HSE06 hybrid DFT gives monoclinic CrH$_2$P$_3$O$_{10}$·2H$_2$O [P2/c] an electronic dielectric constant of 2.49, a refractive index of 1.58, a double refraction of 0.055, a below-gap reflectance of 0.050 and an α$_{el}$ of 17.8 Å³ per formula unit. HSE06 hybrid DFT gives hexagonal AuF$_3$ [P6$_1$22] an electronic dielectric constant of 2.93, a refractive index of 1.71, a double refraction of 0.240, a below-gap reflectance of 0.069 and an α$_{el}$ of 5.54 Å³ per formula unit. HSE06 hybrid DFT predicts that C10H26O6P2Sn [P-1] has an electronic dielectric constant of 2.44, a refractive index of 1.56, a double refraction of 0.046, a below-gap reflectance of 0.048 and an α$_{el}$ of 31.3 Å³ per formula unit. r2SCAN+U and HSE06 predicts that tetragonal SrCrF$_4$ [I4/mcm] has an electronic dielectric constant of 2.24, a vibrational part of the static dielectric constant of 4.39, a refractive index of 1.50, a double refraction of 0.005, a below-gap reflectance of 0.040 and an α$_{el}$ of 6.15 Å³ per formula unit. HSE06 hybrid DFT gives trirutile FeTa$_2$O$_6$ an electronic dielectric constant of 4.86, a refractive index of 2.21, a double refraction of 0.096, a below-gap reflectance of 0.141 and an α$_{el}$ of 14.1 Å³ per formula unit. In experiments on it, the refractive index is 2.27 (tapiolite, at 671 nm). HSE06 hybrid DFT predicts that CoIn(BO3)2 [R-3] has an electronic dielectric constant of 4.06, a refractive index of 2.02, a double refraction of 0.164, a below-gap reflectance of 0.113 and an α$_{el}$ of 11.0 Å³ per formula unit. r2SCAN meta-GGA gives α-BaZrF$_6$ an electronic dielectric constant of 2.49, a vibrational part of the static dielectric constant of 8.65, a refractive index of 1.58, a double refraction of 0.026, a below-gap reflectance of 0.050 and an α$_{el}$ of 8.99 Å³ per formula unit. HSE06 hybrid DFT predicts that tetragonal BaCuSF [P4/nmm] has an electronic dielectric constant of 4.65, a refractive index of 2.16, a double refraction of 0.278, a below-gap reflectance of 0.134 and an α$_{el}$ of 9.95 Å³ per formula unit. r2SCAN meta-GGA predicts that Sc3SbO7 [C2221] (remark: has imaginary modes) has an electronic dielectric constant of 4.39, a refractive index of 2.10, a double refraction of 0.019, a below-gap reflectance of 0.125, an α$_{el}$ of 16.0 Å³ per formula unit and a highest polar longitudinal optical phonon frequency of 880 1/cm. HSE06 hybrid DFT predicts that monoclinic Sc$_2$Ti$_2$O$_7$ [C2/m] has an electronic dielectric constant of 3.95, a refractive index of 1.99, a double refraction of 0.089, a below-gap reflectance of 0.109 and an α$_{el}$ of 17.0 Å³ per formula unit. HSE06 hybrid DFT gives tetragonal Sr$_4$BiSbO [I4mm] an electronic dielectric constant of 7.51, a refractive index of 2.74, a double refraction of 0.085, a below-gap reflectance of 0.217 and an α$_{el}$ of 35.3 Å³ per formula unit. HSE06 hybrid DFT predicts that orthorhombic BiNbO$_4$ [Cmc2$_1$] has an electronic dielectric constant of 5.45, a refractive index of 2.34, a double refraction of 0.126, a below-gap reflectance of 0.160 and an α$_{el}$ of 11.9 Å³ per formula unit. r2SCAN+U and HSE06 gives tetragonal MgMnGaO$_4$ [P4$_1$22] an electronic dielectric constant of 3.92, a vibrational part of the static dielectric constant of 5.98, a refractive index of 1.98, a double refraction of 0.138, a below-gap reflectance of 0.108 and an α$_{el}$ of 8.53 Å³ per formula unit. r2SCAN+U and HSE06 predicts that monoclinic SrLa$_3$NiCoO$_8$ [Pm] (remark: has imaginary modes) has an electronic dielectric constant of 5.10, a refractive index of 2.26, a double refraction of 0.143, a below-gap reflectance of 0.149, an α$_{el}$ of 25.7 Å³ per formula unit and a highest polar longitudinal optical phonon frequency of 732 1/cm. HSE06 hybrid DFT predicts that CaAsS3 [P21/c] has an electronic dielectric constant of 5.17, a refractive index of 2.27, a double refraction of 0.054, a below-gap reflectance of 0.151 and an α$_{el}$ of 16.3 Å³ per formula unit. HSE06 hybrid DFT gives BaLa2Te4 [Cmcm] an electronic dielectric constant of 6.93, a refractive index of 2.63, a double refraction of 0.048, a below-gap reflectance of 0.202 and an α$_{el}$ of 43.6 Å³ per formula unit. r2SCAN meta-GGA predicts that CuNbO3 [C2/m] has an electronic dielectric constant of 5.78, a vibrational part of the static dielectric constant of 12.5, a refractive index of 2.40, a double refraction of 0.302, a below-gap reflectance of 0.170 and an α$_{el}$ of 10.1 Å³ per formula unit. HSE06 hybrid DFT predicts that orthorhombic Rb$_2$PO$_3$F [Pnma] has an electronic dielectric constant of 2.19, a refractive index of 1.48, a double refraction of 0.024, a below-gap reflectance of 0.038 and an α$_{el}$ of 8.61 Å³ per formula unit. HSE06 hybrid DFT gives monoclinic RbSH [P2$_1$/m] an electronic dielectric constant of 2.66, a refractive index of 1.63, a double refraction of 0.068, a below-gap reflectance of 0.058 and an α$_{el}$ of 6.54 Å³ per formula unit. r2SCAN+U and HSE06 gives monoclinic CaNi$_2$O$_4$ [P2/c] an electronic dielectric constant of 5.24, a vibrational part of the static dielectric constant of 4.70, a refractive index of 2.29, a double refraction of 0.584, a below-gap reflectance of 0.154 and an α$_{el}$ of 10.9 Å³ per formula unit. r2SCAN meta-GGA gives trigonal BaNb$_2$O$_6$ [P$\bar{3}$1m] (remark: has imaginary modes) an electronic dielectric constant of 4.04, a refractive index of 2.01, a double refraction of 0.321, a below-gap reflectance of 0.113, an α$_{el}$ of 16.9 Å³ per formula unit and a highest polar longitudinal optical phonon frequency of 722 1/cm. HSE06 hybrid DFT gives BaLa2Ge2S8 [Cc] an electronic dielectric constant of 5.00, a refractive index of 2.24, a double refraction of 0.060, a below-gap reflectance of 0.146 and an α$_{el}$ of 45.7 Å³ per formula unit. r2SCAN and r2SCAN+rVV10 gives orthorhombic Ag$_2$ZnI$_4$ [Pmn2$_1$] an electronic dielectric constant of 4.50, a vibrational part of the static dielectric constant of 1.71, a refractive index of 2.12, a double refraction of 0.051, a below-gap reflectance of 0.129 and an α$_{el}$ of 31.3 Å³ per formula unit. HSE06 hybrid DFT predicts that HoD3-type YH$_3$ has an electronic dielectric constant of 6.49, a refractive index of 2.55, a double refraction of 0.070, a below-gap reflectance of 0.190 and an α$_{el}$ of 5.91 Å³ per formula unit.